{"formula": "zinc-blende InP", "case": "In vacancy, charge -3, no free-carrier scattering", "xc": "HSE06 (partly with r²SCAN force constants) + T-matrix and Boltzmann transport", "remark": "the same calculation in r2SCAN missed its lab check on dopants that give free carriers; the defect's scattering is probably a little low; the change in the bonds probably reaches beyond the atoms calculated; from a small supercell, whose images affect the defect strongly; a lower structure may have been missed; this charge state may not be the stable one", "κ_lat(300 K) at a defect concentration of 1×10¹⁷ cm⁻³ [W m⁻¹ K⁻¹]": 70.8, "lattice thermal conductivity (LTC) with 1 × 10^18 defects/cm^3 at room temperature [W m⁻¹ K⁻¹]": 64.2, "phonon thermal conductivity at room temperature and a defect density of 1 × 10¹⁹ cm⁻³ [W m⁻¹ K⁻¹]": 40.4, "300 K lattice thermal conductivity at a defect density of 1E20 cm-3 [W m⁻¹ K⁻¹]": 16.6}
{"formula": "SnAu2Y2", "sg": "P42/mnm, tetragonal", "case": "r2SCAN structure", "xc": "LAK + Boltzmann transport with a constant relaxation time", "remark": "the same calculation in r2SCAN missed its lab check on Hall coefficients for a constant mean free path; so anisotropic that a polycrystal's value can lie far from the mean", "initial slope dρ_H/dB of the ordinary Hall resistivity for B ∥ a at 295 K (negative if electron-like) [×10⁻¹⁰ m³/C]": -3.18, "low-field ordinary Hall coefficient RH at 295 K for B ∥ c [×10⁻¹⁰ m³/C]": 3.94, "orientationally averaged weak-field ordinary Hall coefficient at 295 K [×10⁻¹⁰ m³/C]": -0.803}
{"formula": "Ir", "sg": "Fm-3m", "case": "coherent twin boundary on (111)", "xc": "DFT (r2SCAN)", "remark": "rough", "expansion normal to the fault plane [Å]": 0.00}
{"formula": "HfCl4/Si(111):F, with each top-layer Si bonded to a single F", "case": "coverage 0.87 per nm², intact", "xc": "HSE06-D3//r²SCAN+rVV10", "remark": "not checked against measurements; an idealized termination; at best metastable, as a reacted form is lower in r2SCAN+rVV10", "adsorption energy E_ads (negative = exothermic) [eV]": -0.46}
{"formula": "gaseous CdO", "case": "name: cadmium monoxide", "xc": "CCSD(T)//ωB97X-D3(BJ)", "remark": "not checked against measurements", "anion VDE [eV]": 2.10}
{"formula": "otherwise H-covered GaN(0001)", "case": "reaction C2H5* + H* → C2H6(g) (recombinative desorption) at two neighbouring top atoms (Ga-C2H5 and Ga-H), H on three top atoms in four, 1.05 nm² cell", "xc": "RPBE//r²SCAN+rVV10", "remark": "not checked against measurements", "reaction energy ΔEr to the isolated products [eV]": 1.18, "reaction energy to the adsorbed products, before desorption [eV]": 1.49, "E_des of the gaseous product [eV]": -0.31}
{"formula": "CdS", "sg": "F-43m, cubic", "case": "twinned slab bounded by two (111) twin boundaries three interplanar spacings apart, both faces together, repeated every 51 Å", "xc": "HSE06 on r²SCAN geometries", "remark": "not checked against measurements", "computed bandgap of the fault-free crystal [eV]": 2.108}
{"formula": "Si(001)-(2×1):H with a single P atom directly beneath the reaction site", "case": "reaction Si3H8(g) + H* → SiH3* + Si2H6(g) (exchange with a surface group; the molecule's Si atom gives one of its own H atoms to the leaving group, and takes the surface's) at a surface Si atom, 2.36 nm² cell", "xc": "rev-vdW-DF2//r²SCAN+rVV10", "remark": "not checked against measurements", "energy of adsorption before reaction, with negative values for bound states [eV]": -0.45}
{"formula": "MeOH adsorbed on Mo(110), with half a layer of O in threefold hollows (2×1)", "case": "coverage 0.89 per nm², intact", "xc": "vdW-DF2", "shortest O-Mo bond length between adsorbate and surface [Å]": 2.59}
{"formula": "amorphous In-Zn oxide (In:Zn = 1:1)", "case": "O atom (bonded to 3 In; 2.42 Å from the defect) at an O vacancy holding two H (charge 0; as two H on metals; the missing O was bonded to 4 In; nearest metals In at 2.1 Å, In at 2.2 Å, In at 2.2 Å, In at 2.3 Å and Zn at 3.5 Å)", "xc": "HSE06 on r²SCAN geometries", "remark": "such values missed their lab check; a learned potential made the glass", "NQCC C_Q for ¹⁷O [MHz]": 5.89}
{"formula": "F_O defect in a-In-Ga-Zn-O with a cation ratio of In:Ga:Zn = 1:1:2", "case": "at an O site originally bonded to Zn at 1.98 Å, In at 2.11 Å, Zn at 2.13 Å, In at 2.21 Å", "xc": "DFT (r2SCAN)", "remark": "a learned potential made the glass; not checked against measurements; one site in one model; in a larger cell the conduction band may take its electrons", "(+/-) level's depth below the conduction band minimum [eV]": -1.18}
{"formula": "alpha-quartz SiO2(0001) bearing 9.7 geminal silanol groups per square nanometer", "case": "surface O atom (bonded to H and Si, and to Mo of the adsorbate; donating an H bond to O; 0.2 Å above the adsorbate-free surface's top heavy atom) beside intact adsorbed MoOCl4, coverage 0.70 per nm²", "xc": "HSE06 ΔSCF on r²SCAN+rVV10 geometries", "remark": "its lab check passed, but had no case like this", "O 1s BE (vs. E_vac of the adsorbate-free surface, one-point calibration to experiment) [eV]": 538.69, "O 1s chemical shift referenced to the substrate's own O 1s line [eV]": 0.70}